Calculated properties

At the hybrid DFT (HSE06) level, a defect pair of Cr at an interstitial site and a Zn substitutional in Si-I shows a pairing energy (energy released on pairing) for Zn$_{Si}$[0] + Cr$_{i}$[+] ⇌ (Zn$_{Si}$–Cr$_{i}$)[+] of 1.61 eV, a pairing energy (energy released on pairing) for Zn$_{Si}$[−] + Cr$_{i}$[+] ⇌ (Zn$_{Si}$–Cr$_{i}$)[0] of 1.52 eV and a pairing energy (energy released on pairing) for Zn$_{Si}$[2−] + Cr$_{i}$[+] ⇌ (Zn$_{Si}$–Cr$_{i}$)[−] of 1.27 eV.